Simulation summary

Si(100)-(2×1), with one H on each dimer atom, after adding 2.5 HCl per nm², one impact of a neutral 25 eV Ar atom, normal incidence, impact parameters 0.89 Å to H (0.8 Å deep) and 0.40 Å to Si (2.1 Å deep), slab at 0 K, depth measured from the topmost host atom, positive inward by r²SCAN molecular dynamics (remark: one trajectory, not a mean) => distance between the projectile and the closest atom at time 1.2 fs 2.99 Å, distance between the projectile and the closest atom at time 7.1 fs 2.40 Å, distance between the projectile and the closest atom at time 13.1 fs 1.92 Å, distance between the projectile and the closest atom at time 19 fs 1.93 Å, distance between the projectile and the closest atom at time 25.6 fs 1.84 Å, distance between the projectile and the closest atom at time 31.2 fs 1.60 Å
gaseous Rh(OAc)3, name: tris(acetato)rhodium by binary-encounter-Bethe (BEB) theory on G0W0 levels//ωB97X-D3(BJ) (remark: not checked against measurements) => electron-impact TICS at 10 eV 0.0927 Å², electron-impact TICS at 12 eV 0.811 Å², electron-impact TICS at 15 eV 3.14 Å², electron-impact TICS at 20 eV 8.96 Å², electron-impact TICS at 30 eV 18.2 Å², electron-impact TICS at 50 eV 26.7 Å²
clean (100) surface of germanium with p(2×2) ordering of buckled dimers, C atom (bonded to H, N and C; C-N 1.34 Å, C-C 1.41 Å) of intact adsorbed pyrrole, adsorbate coverage of 0.78 per nm² by r²SCAN on r²SCAN+rVV10 geometries => C Bader charge (ground state) 0.39 e
Si(OH)2F-GeH3 cluster model of SiGe at the second transition state of Si–Ge cleavage by F⁻(aq), 3 further explicit waters, etchant at 1 mol/L, associative path; at this point: Si-Ge breaks by B3LYP-D4/C-PCM => Si–Ge distance to the leaving group 3.156 Å, magnitude of the imaginary frequency ν‡ 118 1/cm